When the (010) surface of Ti3MoN2 (space group Imm2) (8.3 Å film) is calculated with DFT (PBEsol), the γ_surf is 2.1 J m⁻².
We ran DFT (PBEsol) on the (110) surface of VMn (space group Pm-3m) (8.0 Å film) (remark: doubtful) and found that its mean density of states in a window of roughly ±0.2 eV centred on EF is 1.027 states/eV per atom.
We ran DFT (PBEsol) on orthorhombic TaVO4(100) surface (space group #65) (13.1 Å film) and found that its mean density of states in a window of roughly ±0.2 eV centred on EF is 0.412 states/eV per atom and its spin polarization P close to the Fermi level is 67.15 %.
When rock-salt TiN (space group Fm-3m) is calculated with DFT (PBE), the mean density of states in a window of roughly ±0.2 eV centred on EF is 0.426 states/eV per atom and the mean magnitude of the group velocity on the Fermi surface is 6.994 10⁵ m/s.
When an isolated sheet of rhombohedral GeSb2SeTe3 (space group #160) (2 layers) is calculated with r2SCAN+rVV10 (remark: doubtful), the electron affinity (EA) is 5.1 eV.
When beta-strontium disilicide(110) surface (7.9 Å film) is calculated with r2SCAN meta-GGA (remark: doubtful: it includes the strain energy of another functional's geometry), the γ_surf is 0.7 J m⁻².
We ran PW91 on the (11-20) surface of SiSn (space group R-3m) (8.5 Å film, hydrogen-capped) and found that its electron affinity (EA) is 3.6 eV.
When a neutral Al vacancy (site 1 of 2) in dhcp Al (space group P63/mmc) (36-atom cell) is calculated with r2SCAN meta-GGA, the mean density of states in a window of roughly ±0.4 eV centred on EF is 0.389 states/eV per atom.